formula; symmetry; system; theory; remark; result
diamond cubic Si; Fd-3m; Sn on Si's site next to interstitial C, in its lowest form at each charge; r²SCAN; -; "P_min (q = -1, E_F at VBM), lowest principal value of the elastic dipole tensor P_ij (P > 0 for expansion) 1.2 eV; middle eigenvalue of the elastic dipole tensor, charge state -1, E_F at the valence band maximum (positive for lattice expansion) 9.4 eV; P_max(q = -1, E_F = E_VBM), largest eigenvalue of the elastic dipole tensor (positive = expansion) 22.2 eV"
InGaZnO4; P2/m; W on In's site next to Zn on Ga's site, with its cations ordered, in its lowest form at each charge; DD-r²SCAN; "the supercell may bias an open shell's anisotropy; not checked against measurements"; "lowest principal value of the force dipole tensor at defect charge q = 0 (positive when it dilates the crystal) -0.5 eV; P_2 (q = 0), elastic dipole tensor eigenvalue with P_1 ≤ P_2 ≤ P_3 (positive for expansion) 0.7 eV; largest principal value of the elastic dipole tensor in charge state 0 (positive for lattice expansion) 1.5 eV"
cubic yttria; -; (H(i)–Al(Y)) defect complex, ground-state configuration in each charge state; r²SCAN; "the pair may not be bound; not checked against measurements"; "P_min (q = -1, E_F at VBM), lowest principal value of the elastic dipole tensor P_ij (P > 0 for expansion) -14.5 eV; middle eigenvalue of the elastic dipole tensor, charge state -1, E_F at the valence band maximum (positive for lattice expansion) -10.5 eV; P_max(q = -1, E_F = E_VBM), largest eigenvalue of the elastic dipole tensor (positive = expansion) -8.2 eV"
monoclinic ZrO2; P21/c; Si on Zr's site next to a vacancy of O, in its lowest form at each charge; DD-r²SCAN; "the supercell may bias an open shell's anisotropy; not checked against measurements"; "P_min (q = -1, E_F at VBM), lowest principal value of the elastic dipole tensor P_ij (P > 0 for expansion) -2.0 eV; middle eigenvalue of the elastic dipole tensor, charge state -1, E_F at the valence band maximum (positive for lattice expansion) 3.8 eV; P_max(q = -1, E_F = E_VBM), largest eigenvalue of the elastic dipole tensor (positive = expansion) 9.3 eV"
w-aluminum nitride; -; Sc(Al) defect, ground-state configuration in each charge state; DD-r²SCAN; not checked against measurements; "lowest principal value of the force dipole tensor at defect charge q = 0 (positive when it dilates the crystal) 6.8 eV; P_2 (q = 0), elastic dipole tensor eigenvalue with P_1 ≤ P_2 ≤ P_3 (positive for expansion) 11.5 eV; largest principal value of the elastic dipole tensor in charge state 0 (positive for lattice expansion) 11.5 eV"
monoclinic HfO2; P21/c; interstitial Pd, in the lowest form on its migration path; GGA-PBEsol; not checked against measurements; "P_min (q = +2, E_F at VBM), lowest principal value of the elastic dipole tensor P_ij (P > 0 for expansion) 6.2 eV; middle eigenvalue of the elastic dipole tensor, charge state +2, E_F at the valence band maximum (positive for lattice expansion) 15.1 eV; P_max(q = +2, E_F = E_VBM), largest eigenvalue of the elastic dipole tensor (positive = expansion) 15.2 eV"
rock-salt titanium carbide; Fm-3m; (V(C)–N(C)) defect complex, in the energetically most favorable arrangement on its migration route; GGA-PBEsol; "a rival form or path lies close; not checked against measurements"; "P_min, lowest principal value of the elastic dipole tensor P_ij (P > 0 for expansion) -1.2 eV; middle principal value of the elastic dipole tensor P_ij (positive = expands the crystal) -0.9 eV; largest eigenvalue of the defect force-dipole tensor (positive when the defect expands the lattice) -0.9 eV"
ordered Hf0.5Zr0.5O2; Pc; (O(i)–H(i)) defect complex, ordered alloy, ground-state structure in each charge state; DD-r²SCAN; not checked against measurements; "P_min (q = +1, E_F at VBM), lowest principal value of the elastic dipole tensor P_ij (P > 0 for expansion) 3.3 eV; middle eigenvalue of the elastic dipole tensor, charge state +1, E_F at the valence band maximum (positive for lattice expansion) 10.2 eV; P_max(q = +1, E_F = E_VBM), largest eigenvalue of the elastic dipole tensor (positive = expansion) 19.2 eV"
alpha-aluminum oxide; -; (V(Al)–Zn(Al)) defect complex, in the energetically most favorable arrangement on its migration route; r²SCAN; "the pair may not be bound; a rival form or path lies close; not checked against measurements"; "P_min (q = -4, E_F at VBM), lowest principal value of the elastic dipole tensor P_ij (P > 0 for expansion) 1.0 eV; middle eigenvalue of the elastic dipole tensor, charge state -4, E_F at the valence band maximum (positive for lattice expansion) 30.6 eV; P_max(q = -4, E_F = E_VBM), largest eigenvalue of the elastic dipole tensor (positive = expansion) 33.2 eV"
fcc copper; -; (V(Cu)–Co(Cu)) defect complex, in the energetically most favorable arrangement on its migration route; GGA-PBEsol; "a rival form or path lies close; this method missed its lab check"; "P_min, lowest principal value of the elastic dipole tensor P_ij (P > 0 for expansion) -5.5 eV; middle principal value of the elastic dipole tensor P_ij (positive = expands the crystal) -5.5 eV; largest eigenvalue of the defect force-dipole tensor (positive when the defect expands the lattice) -5.3 eV"
4H-silicon carbide; -; (C(i)–B(C)) defect complex, ground-state configuration in each charge state; HSE; not checked against measurements; "P_min (q = -1, E_F at VBM), lowest principal value of the elastic dipole tensor P_ij (P > 0 for expansion) 16.0 eV; middle eigenvalue of the elastic dipole tensor, charge state -1, E_F at the valence band maximum (positive for lattice expansion) 22.2 eV; P_max(q = -1, E_F = E_VBM), largest eigenvalue of the elastic dipole tensor (positive = expansion) 28.1 eV"
α-quartz SiO2; P3221; Cr on Si's site, in its lowest form at each charge; r²SCAN; "the supercell may bias an open shell's anisotropy; not checked against measurements"; "P_min (q = +1, E_F at VBM), lowest principal value of the elastic dipole tensor P_ij (P > 0 for expansion) -0.9 eV; middle eigenvalue of the elastic dipole tensor, charge state +1, E_F at the valence band maximum (positive for lattice expansion) -0.5 eV; P_max(q = +1, E_F = E_VBM), largest eigenvalue of the elastic dipole tensor (positive = expansion) 1.1 eV"
hcp ruthenium; P63/mmc; (V(Ru)–Zr(Ru)) defect complex, in the energetically most favorable arrangement on its migration route; RPBE; "a rival form or path lies close; the same calculation in PBEsol missed its lab check"; "P_min, lowest principal value of the elastic dipole tensor P_ij (P > 0 for expansion) 1.0 eV; middle principal value of the elastic dipole tensor P_ij (positive = expands the crystal) 3.6 eV; largest eigenvalue of the defect force-dipole tensor (positive when the defect expands the lattice) 10.5 eV"
C54-titanium disilicide; -; Pd(Ti) defect; RPBE; not checked against measurements; "P_min, lowest principal value of the elastic dipole tensor P_ij (P > 0 for expansion) -2.4 eV; middle principal value of the elastic dipole tensor P_ij (positive = expands the crystal) -0.1 eV; largest eigenvalue of the defect force-dipole tensor (positive when the defect expands the lattice) 1.8 eV"
zinc-blende indium phosphide; F-43m; (H(i)–V(In)) defect complex, ground-state configuration in each charge state; r²SCAN; -; "P_min (q = -1, E_F at VBM), lowest principal value of the elastic dipole tensor P_ij (P > 0 for expansion) -6.7 eV; middle eigenvalue of the elastic dipole tensor, charge state -1, E_F at the valence band maximum (positive for lattice expansion) -4.1 eV; P_max(q = -1, E_F = E_VBM), largest eigenvalue of the elastic dipole tensor (positive = expansion) -2.6 eV"
β-gallium(III) oxide; C2/m; W(Ga) defect, ground-state configuration in each charge state; r²SCAN; "the supercell may bias an open shell's anisotropy; not checked against measurements"; "P_min (q = +1, E_F at VBM), lowest principal value of the elastic dipole tensor P_ij (P > 0 for expansion) 4.5 eV; middle eigenvalue of the elastic dipole tensor, charge state +1, E_F at the valence band maximum (positive for lattice expansion) 5.7 eV; P_max(q = +1, E_F = E_VBM), largest eigenvalue of the elastic dipole tensor (positive = expansion) 9.3 eV"
wurtzite gallium nitride; -; Si(N) defect, ground-state configuration in each charge state; r²SCAN; not checked against measurements; "P_min (q = -1, E_F at VBM), lowest principal value of the elastic dipole tensor P_ij (P > 0 for expansion) 21.3 eV; middle eigenvalue of the elastic dipole tensor, charge state -1, E_F at the valence band maximum (positive for lattice expansion) 21.3 eV; P_max(q = -1, E_F = E_VBM), largest eigenvalue of the elastic dipole tensor (positive = expansion) 25.6 eV"
anatase (titanium dioxide); -; Cr(Ti) defect, ground-state configuration in each charge state; HSE; "the supercell may bias an open shell's anisotropy; not checked against measurements"; "P_min (q = +1, E_F at VBM), lowest principal value of the elastic dipole tensor P_ij (P > 0 for expansion) -4.9 eV; middle eigenvalue of the elastic dipole tensor, charge state +1, E_F at the valence band maximum (positive for lattice expansion) -0.6 eV; P_max(q = +1, E_F = E_VBM), largest eigenvalue of the elastic dipole tensor (positive = expansion) 0.2 eV"
rhodium metal; Fm-3m; S(Rh) defect; RPBE; the same calculation in PBEsol missed its lab check; "P_min, lowest principal value of the elastic dipole tensor P_ij (P > 0 for expansion) 2.9 eV; middle principal value of the elastic dipole tensor P_ij (positive = expands the crystal) 2.9 eV; largest eigenvalue of the defect force-dipole tensor (positive when the defect expands the lattice) 4.7 eV"
hafnium silicate; I41/amd; Zn(Hf) defect, ground-state configuration in each charge state; DD-r²SCAN; not checked against measurements; "lowest principal value of the force dipole tensor at defect charge q = 0 (positive when it dilates the crystal) -3.9 eV; P_2 (q = 0), elastic dipole tensor eigenvalue with P_1 ≤ P_2 ≤ P_3 (positive for expansion) 4.9 eV; largest principal value of the elastic dipole tensor in charge state 0 (positive for lattice expansion) 10.8 eV"
CaF2; Fm-3m; interstitial H, in its lowest form at each charge; DD-r²SCAN; not checked against measurements; "P_min (q = +1, E_F at VBM), lowest principal value of the elastic dipole tensor P_ij (P > 0 for expansion) 1.1 eV; middle eigenvalue of the elastic dipole tensor, charge state +1, E_F at the valence band maximum (positive for lattice expansion) 1.9 eV; P_max(q = +1, E_F = E_VBM), largest eigenvalue of the elastic dipole tensor (positive = expansion) 7.9 eV"
B20 cobalt monosilicide; P213; Ir(Co) defect; GGA-PBEsol; not checked against measurements; "P_min, lowest principal value of the elastic dipole tensor P_ij (P > 0 for expansion) 9.2 eV; middle principal value of the elastic dipole tensor P_ij (positive = expands the crystal) 9.2 eV; largest eigenvalue of the defect force-dipole tensor (positive when the defect expands the lattice) 9.8 eV"
carbon; Fd-3m; Fe(i) defect, in the energetically most favorable arrangement on its migration route; HSE; the same calculation in r2SCAN missed its lab check; "P_min (q = +1, E_F at VBM), lowest principal value of the elastic dipole tensor P_ij (P > 0 for expansion) 22.8 eV; middle eigenvalue of the elastic dipole tensor, charge state +1, E_F at the valence band maximum (positive for lattice expansion) 36.7 eV; P_max(q = +1, E_F = E_VBM), largest eigenvalue of the elastic dipole tensor (positive = expansion) 68.8 eV"
θ-tantalum nitride; P-6m2; Mn(Ta) defect; r²SCAN; not checked against measurements; "P_min, lowest principal value of the elastic dipole tensor P_ij (P > 0 for expansion) -9.3 eV; middle principal value of the elastic dipole tensor P_ij (positive = expands the crystal) -2.6 eV; largest eigenvalue of the defect force-dipole tensor (positive when the defect expands the lattice) -2.6 eV"